First-principles data

* tetragonal Nb5Mo (space group P4/mmm, No. 123), (110) facet, thickness t = 4.6 Å: SOGGA WF 4.43 eV
* rhombohedral HfTaVC2 (space group R3m, No. 160), point defect Vac_{Hf} (q = 0), 35-atom simulation cell: rMS-RPBEl electronic density of states near the Fermi level (within about 0.4 eV) 0.477 states/eV per atom